Computed values

formula; symmetry; case; functional; remark; result
Sc₄SnC₂Se(112̄0) surface; P6̄m2; 3.4 Å thick; DFT (PBEsol); doubtful; DOS within ~0.2 eV of E_F 0.072 states/eV per atom
KTlO(0 1 0) surface; C2/m; 5.4 Å thick; DFT (r2SCAN); -; VBM depth below vacuum 3.34 eV
ScAg₂Zn; P4mm; neutral antisite Ag on the Sc sublattice, 32-atom supercell, elemental reference states; DFT (PBEsol); -; formation enthalpy 0.70 eV
Sr₂AuIn₃(0 1 0) surface; Cm; 4.9 Å thick; DFT (r2SCAN); -; specific surface energy 0.75 J/m²
CaRu₂Zn₂B; P4/mmm; Cu-for-Ru substitution, 1 in every 8 substituted; DFT (r2SCAN); -; DOS within ~0.4 eV of E_F 0.481 states/eV per atom
NbFe₄Rh; F4̄3m; Mo-for-Nb substitution, 1 in every 4 substituted; PET-OMat-S (machine-learned potential); -; ΔE_sub 0.65 eV
CaRu₂BGe₂; P4/mmm; -; DFT (r2SCAN); -; "lattice parameter a 4.148 Å; lattice constant c 5.504 Å"
In₄GaP₂Sb₃; P1; Zn-for-In substitution (site 1 of 4), 1 in every 16 substituted; hybrid DFT (HSE06); -; "calculated widest DOS gap near the Fermi level E_F 0.305 eV; calculated energy gap between occupied and unoccupied states 0.000 eV"